Computed values

| formula | system | theory | remark | result |
|---|---|---|---|---|
| otherwise H-covered diamond(110) | reaction BH2* → BH* + H* (decomposition of an adsorbed fragment; the group's H moves to a surface C atom that is bonded to its site) at two bonded surface atoms (C-BH2 and bare C), 1.07 nm² cell | HSE06-D3(BJ)//r2SCAN+rVV10 | its k-points omit Γ, so the gap may be too wide; the surface rearranged as it relaxed | calculated gap of the thin slab with its surface states (before the step) 2.51 eV; highest occupied level of the slab (before the step, relative to vacuum) -4.21 eV; lowest unoccupied level of the slab (before the step, relative to vacuum) -1.70 eV |
| α-cristobalite SiO₂(101) with a single-silanol surface concentration of 4.9 × 10¹⁴ cm⁻² | reaction O-TaCl3(OH)* + H2O → O-TaCl2(OH)2* + HCl (co-reactant's ligand exchange; following O-H* + TaCl5 → O-TaCl4* + HCl and then O-TaCl4* + H2O → O-TaCl3(OH)* + HCl; the grafted Ta is bonded to one O and one OH of the surface), 1.63 nm² supercell | HSE06-D3(BJ)//r2SCAN+rVV10 | - | calculated gap of the thin slab with its surface states (before the step) 4.96 eV; highest occupied level of the slab (before the step, relative to vacuum) -8.69 eV; lowest unoccupied level of the slab (before the step, relative to vacuum) -3.73 eV; calculated gap of the thin slab with its surface states (after the step, with any gaseous product gone) 5.25 eV; highest occupied level of the slab (after the step, with any gaseous product gone, relative to vacuum) -8.54 eV; lowest unoccupied level of the slab (after the step, with any gaseous product gone, relative to vacuum) -3.29 eV |
| Ge(110), with one H on each top Ge atom | etch step (*Ge)(*GeH)2Ge(NH2) + H2O(g) → (*Ge)(*GeH)Ge(NH2)(OH) + *GeH2 (H2O breaking the Ge-Ge chain bond), 1.36 nm² cell | HSE06-D3(BJ)//r2SCAN+rVV10 | its k-points omit Γ, so the gap may be too wide | calculated gap of the thin slab with its surface states (before the step) 2.47 eV; highest occupied level of the slab (before the step, relative to vacuum) -5.24 eV; lowest unoccupied level of the slab (before the step, relative to vacuum) -2.77 eV; calculated gap of the thin slab with its surface states (at the transition state) 2.36 eV; calculated gap of the thin slab with its surface states (with the products adsorbed) 2.41 eV |
| Br/Si(111) at a coverage of one Br on every top-layer Si atom | etch step (*Si)3SiBr + H2O(g) + H2O(g) → (*Si)3Si(OH) + HBr(g) + H2O(g) (H2O replacing Br, with a second H2O as the proton's relay), 1.15 nm² surface cell | HSE06-D3(BJ)//r2SCAN+rVV10 | its k-points omit Γ, so the gap may be too wide | calculated gap of the thin slab with its surface states (before the step) 1.71 eV; highest occupied level of the slab (before the step, relative to vacuum) -6.01 eV; lowest unoccupied level of the slab (before the step, relative to vacuum) -4.29 eV; calculated gap of the thin slab with its surface states (after the step, with any gaseous product gone) 1.73 eV; highest occupied level of the slab (after the step, with any gaseous product gone, relative to vacuum) -5.97 eV; lowest unoccupied level of the slab (after the step, with any gaseous product gone, relative to vacuum) -4.24 eV |
| amorphous Si3N4 with 4.3 NH2 and 4.3 NH per nm² | etch step (*N)2(*NH)Si(NH2) + HF(g) + H2O(g) → (*N)2(*NH)SiF + H2O(g) + NH3(g) (HF replacing NH2, with H2O as the proton's relay), at the Si that starts bonded to N at 1.71, N at 1.71, N at 1.81 and N at 1.85 Å, whose 1.71 Å bond breaks, 1.16 nm² cell | HSE06-D3(BJ)//r2SCAN+rVV10 | its edge-sharing tetrahedra may be unusually reactive; one patch of a glass that a learned potential made; one site of one small amorphous model; the surface is metastable, as it has a lower form | calculated gap of the thin slab with its surface states (after the step, with any gaseous product gone) 4.54 eV; highest occupied level of the slab (after the step, with any gaseous product gone, relative to vacuum) -5.39 eV; lowest unoccupied level of the slab (after the step, with any gaseous product gone, relative to vacuum) -0.85 eV |
| Si₀.₅Ge₀.₅(100)-2×1 with one Cl saturating the dangling bond of each dimer atom | etch step (*Ge)2(*GeCl)SiCl + H(g) → (*Ge)2SiHCl + *GeCl• (H• breaking the Si-Ge dimer bond, from the Si side), site Si initially bonded to Cl (2.04 Å), Ge (2.38 Å), Ge (2.39 Å) and Ge (2.46 Å), breaking the 2.46 Å bond, 1.22 nm² cell | r2SCAN+rVV10 | its k-points omit Γ, so the gap may be too wide; one random arrangement of the alloy | calculated gap of the thin slab with its surface states (before the step) 1.48 eV; calculated gap of the thin slab with its surface states (with the products adsorbed) 0.94 eV |
| clean GaP(110) slab | reaction P2(g) → P2* (adsorption of a growth species), 1.25 nm² supercell | HSE06-D3(BJ)//r2SCAN+rVV10 | its k-points omit Γ, so the gap may be too wide | calculated gap of the thin slab with its surface states (before adsorption) 2.34 eV; highest occupied level of the slab (before adsorption, relative to vacuum) -6.03 eV; lowest unoccupied level of the slab (before adsorption, relative to vacuum) -3.69 eV; calculated gap of the thin slab with its surface states (with the molecule adsorbed) 2.14 eV; highest occupied level of the slab (with the molecule adsorbed, relative to vacuum) -6.17 eV; lowest unoccupied level of the slab (with the molecule adsorbed, relative to vacuum) -4.04 eV |
| rutile-structured GeO₂ (110) surface without adsorbates | etch step SF4(g) → F (on 1 Ge) + SF3 (on 1 O) (SF4 breaking its S-F bond), 1.07 nm² surface cell | HSE06-D3(BJ)//r2SCAN+rVV10 | sensitive to the slab's thickness | calculated gap of the thin slab with its surface states (before the step) 3.49 eV; highest occupied level of the slab (before the step, relative to vacuum) -9.18 eV; lowest unoccupied level of the slab (before the step, relative to vacuum) -5.68 eV; calculated gap of the thin slab with its surface states (with the products adsorbed) 3.55 eV |
| bare (-111) surface of monoclinic HfO₂ | reaction Si2Cl6 → SiCl3* + SiCl3* (dissociative adsorption; SiCl3 = trichlorosilyl), 1.31 nm² supercell | r2SCAN+rVV10 | - | calculated gap of the thin slab with its surface states (before the step) 4.52 eV; calculated gap of the thin slab with its surface states (after the step, with any gaseous product gone) 0.59 eV |
| AlN(10-10), with one NH2 on each top Al and one H on each top N | reaction N-H* + N-Ti(NH2)3* → (N)2Ti(NH2)2* + NH3 (condensation; following N-H* + TiCl4 → N-TiCl3* + HCl and then N-TiCl3* + NH3 → N-TiCl2(NH2)* + HCl and then N-TiCl2(NH2)* + NH3 → N-TiCl(NH2)2* + HCl and then N-TiCl(NH2)2* + NH3 → N-Ti(NH2)3* + HCl; the grafted Ti is bonded to one NH and one NH2 of the surface), 0.93 nm² cell | HSE06-D3(BJ)//r2SCAN+rVV10 | - | calculated gap of the thin slab with its surface states (before the step) 4.66 eV; highest occupied level of the slab (before the step, relative to vacuum) -5.95 eV; lowest unoccupied level of the slab (before the step, relative to vacuum) -1.29 eV; calculated gap of the thin slab with its surface states (at the transition state) 4.64 eV; calculated gap of the thin slab with its surface states (after the step, with any gaseous product gone) 3.86 eV; highest occupied level of the slab (after the step, with any gaseous product gone, relative to vacuum) -5.07 eV |